Computed values

aqueous [Hf(CH3O3S)(OH)3(H2O)2], distorted octahedral, singlet, ligand bound by 1 sulfuryl O; ligand, in any protonation state: methanesulfonate; ωB97M-V/SMD//B3LYP-D4 with no outer waters; Wiberg bond order from Hf to the ligand's sulfuryl O: 0.43; lowest Wiberg bond order from Hf to hydroxide: 0.85; highest Wiberg bond order from Hf to hydroxide: 0.87; lowest Wiberg bond order from Hf to water: 0.30; highest Wiberg bond order from Hf to water: 0.32